Task: estimate the PET-OMat-S (machine-learned potential) result for AlAs2B3N2 in R3m, No. 160.
Answer: E_f -0.22 eV/atom

Task: estimate the LDA result for C3NbTaV in I4mm, No. 107.
Answer: E_f -0.58 eV/atom

Q: What does PBEsol give for Hg2PbTe4Zn in Pmm2, No. 25?
A: The E_f is -0.15 eV/atom.

Q: What does PBE give for Ga2AlAs3 in Cm (Cm order with 44% unlike pairs)?
A: The E_f is -0.39 eV/atom.

Q: What does PET-OMat-S (machine-learned potential) give for AlB2InN4 in P3m1, No. 156 (remark: doubtful: it includes the strain energy of another functional's geometry)?
A: The E_f is -0.12 eV/atom.

Q: What does PET-OMat-S (machine-learned potential) give for Co2Si in Fm-3m, No. 225?
A: The E_f is -0.22 eV/atom.
Measurements on Co2Si (Pnma) find a formation enthalpy of -115 kJ/mol (298 K).

Q: What does PBE+D3(BJ) give for HgPSe3 in C2/m, No. 12?
A: The E_f is -0.09 eV/atom.

Task: estimate the SCAN result for HfN2W in P-3m1, No. 164 (remark: doubtful: it includes the strain energy of another functional's geometry).
Answer: E_f -0.86 eV/atom